BeZnAl6As8 in F-43m / r2SCAN / cell volume per atom: 22 Å3/atom